DFT results

r2SCAN+D3(BJ) predicts that YPSe4 (space group P-1) has a cell volume per atom of 26.9 A^3/atom.